Ca3Ag2Ge4 (C2/m) by r2SCAN meta-GGA (remark: without LO-TO splitting) -> highest zone-center phonon 226 cm⁻¹
tetragonal TiNiAg (I4mm) by DFT (PBEsol) (remark: without LO-TO splitting) -> highest zone-center phonon 267 cm⁻¹
tetragonal Nb5AlSn2 (I4/mcm) by PET-OMat-S (machine-learned potential) (remark: without LO-TO splitting) -> highest zone-center phonon 432 cm⁻¹
orthorhombic MnCoAlB2 (Amm2) by SevenNet-l3i5 (machine-learned potential) (remark: without LO-TO splitting) -> highest zone-center phonon 776 cm⁻¹
Cd2Hg2ZnS5 (I-4m2) by SevenNet-l3i5+D3(BJ) (machine-learned potential) (remark: without LO-TO splitting) -> highest zone-center phonon 288 cm⁻¹
orthorhombic WCo5Pt6 (Cmmm) by EAM (force field) (remark: without LO-TO splitting) -> highest zone-center phonon 233 cm⁻¹
Mn6FeCo5 (Immm) by MEAM (force field) (remark: without LO-TO splitting) -> highest zone-center phonon 260 cm⁻¹
La2PdAs (Cmcm) by MACE-MPA-0 (machine-learned potential) (remark: without LO-TO splitting) -> highest zone-center phonon 149 cm⁻¹
LaYNiCu (F-43m) by DFT (PBEsol) (remark: without LO-TO splitting) -> highest zone-center phonon 135 cm⁻¹
tetragonal CsK2OsO4 (I-4m2) by DFT (PBEsol) (remark: without LO-TO splitting) -> highest zone-center phonon 822 cm⁻¹
tetragonal ScNi2Cu4 (I4/mmm) by PET-OMat-S (machine-learned potential) (remark: without LO-TO splitting) -> highest zone-center phonon 312 cm⁻¹
tetragonal InAl2P2Sb (I-4m2) by DFT (PBEsol) (remark: without LO-TO splitting) -> highest zone-center phonon 394 cm⁻¹
trigonal MgAu2ZnAl (P3m1) by DFT (PBEsol) (remark: without LO-TO splitting) -> highest zone-center phonon 311 cm⁻¹
ZrTa4C5 (I4/mmm) by DFT (PBEsol) (remark: without LO-TO splitting) -> highest zone-center phonon 656 cm⁻¹
monoclinic YNiAu (P2_1/c) by DFT (PBEsol) (remark: without LO-TO splitting) -> highest zone-center phonon 267 cm⁻¹
tetragonal AgCu3 (P4/nmm) by EAM (force field) (remark: without LO-TO splitting) -> highest zone-center phonon 252 cm⁻¹
Hf2ZrNbN3 (R3m) by PET-OMat-S (machine-learned potential) (remark: without LO-TO splitting) -> highest zone-center phonon 553 cm⁻¹
rhombohedral Sc2Hf2Co3 (R-3m) by PET-OMat-S (machine-learned potential) (remark: without LO-TO splitting) -> highest zone-center phonon 252 cm⁻¹
hexagonal Nb4AlC2P (P-6m2) by DFT (PBEsol) (remark: without LO-TO splitting) -> highest zone-center phonon 636 cm⁻¹
ZrRh2 (Pnma) by DFT (PBEsol) (remark: without LO-TO splitting) -> highest zone-center phonon 229 cm⁻¹
trigonal Ga2BP3 (P3m1) by DFT (PBEsol) (remark: without LO-TO splitting) -> highest zone-center phonon 719 cm⁻¹
trigonal TiSiC2 (P3m1) by DFT (PBEsol) (remark: without LO-TO splitting) -> highest zone-center phonon 720 cm⁻¹
CaMgS2 (Cmcm) by SG4 (remark: without LO-TO splitting) -> highest zone-center phonon 376 cm⁻¹
tetragonal Pt4Pd4Bi (I4/mmm) by PET-MAD-S 1.6 (machine-learned potential) (remark: without LO-TO splitting) -> highest zone-center phonon 174 cm⁻¹